PBEsol predicts that S3SeTeZn5 (Imm2, no. 44) has a θD from the mean sound velocity of 294.9 K.
PET-OMAD-S (machine-learned potential) gives Cd2GeLi4S8Sn (Pm, no. 6) a θD from the mean sound velocity of 258.8 K.
PBEsol predicts that the cesium potassium fluoride Cs3KF4 (Pm-3m, no. 221) has a θD from the mean sound velocity of 187.7 K.
MACE-MPA-0+D3(BJ) (machine-learned potential) gives the zinc mercury sulfide Zn5HgS6 (Pm, no. 6) a θD from the mean sound velocity of 283.8 K.
LDA predicts that the zinc cadmium telluride Zn3CdTe4 (P-43m, no. 215) has a θD from the mean sound velocity of 211.5 K.
PBEsol gives TaMoN2 (P3m1) a θD from the mean sound velocity of 334.1 K.
PET-MAD-S 1.6 (machine-learned potential) predicts that the lithium potassium silver fluoride Li2KAgF4 (I-4, no. 82) has a θD from the mean sound velocity of 289.4 K.
MACE-MPA-0 (machine-learned potential) predicts that intermetallic LaBi2Pb (P4/mmm, no. 123) has a θD from the mean sound velocity of 94.94 K.
PBE predicts that Ga5PAs2Sb2 (Imm2) has a θD from the mean sound velocity of 299.8 K.
LDA gives the cesium potassium chloride CsK2Cl3 (C2/m, no. 12) a θD from the mean sound velocity of 229.6 K.
PBEsol predicts that Ta3Ge4Si2 (C222) has a θD from the mean sound velocity of 457.6 K.
PET-OMAD-S (machine-learned potential) gives the cadmium lead selenide CdPbSe2 (P4/mmm, no. 123) a θD from the mean sound velocity of 203.7 K.